Simulation summary

Crystal; System; Functional; Remark; Result
α-cristobalite SiO2(101) with 4.9 NH2 per nm²; "etch step (*O)SiF3 + HCl(g) → *OH + SiClF3(g) (HCl breaking the last Si-O back bond; once the site has reacted with 2 HF), 1.63 nm² cell"; r2SCAN+rVV10; "this method missed its lab check on barriers; a higher saddle may lie on the way; a proton is already shared or passed in the adsorbed state; the surface is metastable, as it has a lower form"; activation barrier (from the adsorbed state) 1.79 eV
otherwise hydrogen-terminated Ge(110) surface; "reaction Ga(CH3)2* + H* → GaCH3* + CH4(g) (elimination from an adsorbed fragment; the group's CH3 leaves with the other site's H) at two bonded surface atoms (Ge-Ga(CH3)2 and Ge-H), 1.36 nm² cell"; rev-vdW-DF2//r2SCAN+rVV10; not checked against measurements; "activation barrier 1.67 eV; reverse barrier (from the adsorbed products) 1.58 eV"